First-principles data

| Crystal | Symmetry | Method | Result |
|---|---|---|---|
| AgTeBr | P21/m | r2SCAN+rVV10 shifted to the HSE06 gap | index of refraction at 31° to the a-axis for a wavelength of 589 nm 2.46; principal index of refraction at λ = 589 nm with vibration direction 21° from c 3.65; refractive index along the b axis at 589 nm 4.09 |
| Ca4PCl5 | C2/m | r2SCAN+rVV10 shifted to the HSE06 gap | refractive index at 589 nm nearly normal to the ab plane 1.94; index of refraction at 7° to the a-axis for a wavelength of 589 nm 1.97; refractive index along the b axis at 589 nm 2.02 |
| strontium rhodium hafnium oxide (Sr4Rh2HfO9) | P321 | r2SCAN shifted to the HSE06 gap | refractive index perpendicular to the c axis at 589 nm 2.05; refractive index nc at 589 nm 2.27 |
| BaCa2MgCl8 | P2/m | r2SCAN+rVV10 shifted to the HSE06 gap | index of refraction at 13° to the a-axis for a wavelength of 589 nm 1.69; principal index of refraction at λ = 589 nm with vibration direction 14° from c 1.70; refractive index along the b axis at 589 nm 1.72 |